Calculated properties

formula  symmetry  theory  remark  net magnetic moment [μB per atom]
Ta5TmB12  Immm  r2SCAN  4f moments left out  0.00